1. hydroxylated (101) face of α-cristobalite SiO2 with 4.9 OH nm⁻² present as single silanols, band of the rock of CH3 bonded to C (mixed with the skeletal bend at O bonded to two Al and C; skeletal bend at Al bonded to C and three O; the 5th highest in wavenumber of 5 such; 3 modes per cell) at the reacting site after the step O-SiMe3* + [AlMe2(OiPr)]2 → O-Al2Me3(OiPr)2* + SiMe4 (earlier: SiMe3(NMe2) binds at O-H and loses NMe2 as HNMe2), 1.6 nm² per periodic cell: PBEsol (remark: not checked against measurements; the product may have lower forms; less sure, as it couples to atoms that were held; rough, from few k-points) infrared intensity (per cell, summed over both in-plane directions) 57 km/mol